K4OF2 in Pbam
functional: HSE
calculated smallest direct gap: 3.30 eV
calculated E<sub>g</sub>^SOC: 3.19 eV

trigonal RbUTaS<sub>6</sub> in P312, trigonal
functional: HSE
calculated smallest direct gap: 1.88 eV
calculated E<sub>g</sub>^SOC: 1.62 eV
calculated smallest direct gap including spin–orbit coupling (SOC): 1.62 eV

TlCd2F5 in Cmcm
functional: HSE
calculated smallest direct gap: 4.86 eV
calculated E<sub>g</sub>^SOC: 4.26 eV
calculated smallest direct gap including spin–orbit coupling (SOC): 4.79 eV

monoclinic NiCr<sub>3</sub>(PO<sub>4</sub>)<sub>4</sub> in Pm, monoclinic
functional: HSE
calculated smallest direct gap: 1.41 eV

Ba2Ac2S5 in Cmce
functional: HSE
calculated smallest direct gap: 3.06 eV
calculated E<sub>g</sub>^SOC: 2.95 eV
calculated smallest direct gap including spin–orbit coupling (SOC): 2.98 eV

orthorhombic Cs<sub>2</sub>RbAlAs<sub>2</sub> in Ibam, orthorhombic
functional: HSE
calculated smallest direct gap: 1.23 eV
calculated E<sub>g</sub>^SOC: 1.23 eV

triclinic Gd<sub>3</sub>Y<sub>5</sub>O<sub>12</sub> in P1, triclinic
functional: HSE
calculated smallest direct gap: 5.44 eV

Rb2RhCl6 in Fm-3m
functional: HSE
calculated smallest direct gap: 1.32 eV

monoclinic Sr<sub>6</sub>TeSe<sub>2</sub>S<sub>3</sub> in C2/m, monoclinic
functional: HSE
calculated smallest direct gap: 2.80 eV
calculated E<sub>g</sub>^SOC: 2.58 eV
calculated smallest direct gap including spin–orbit coupling (SOC): 2.69 eV

trigonal CsPbInCl<sub>6</sub> in P312, trigonal
functional: HSE
calculated smallest direct gap: 4.77 eV
calculated E<sub>g</sub>^SOC: 4.50 eV
calculated smallest direct gap including spin–orbit coupling (SOC): 4.64 eV

triclinic C<sub>14</sub>H<sub>14</sub>N<sub>2</sub>S<sub>3</sub> in P-1, triclinic
functional: r2SCAN+rVV10
calculated smallest direct gap: 2.26 eV

monoclinic Mg<sub>5</sub>CrS<sub>6</sub> in C2/m, monoclinic
functional: HSE
calculated smallest direct gap: 2.17 eV

CsBiNb2O7 in Pmc21
functional: HSE
calculated smallest direct gap: 4.10 eV
calculated E<sub>g</sub>^SOC: 3.93 eV
calculated smallest direct gap including spin–orbit coupling (SOC): 4.10 eV

KIn3S5 in C2/m
functional: HSE
calculated smallest direct gap: 2.52 eV
calculated E<sub>g</sub>^SOC: 2.43 eV

Ga2VBr2Cl6 in P-3
functional: r2SCAN+U+rVV10
calculated smallest direct gap: 3.15 eV

C18H18N2O8 in P-1
functional: HSE
calculated smallest direct gap: 4.06 eV
calculated E<sub>g</sub>^SOC: 4.06 eV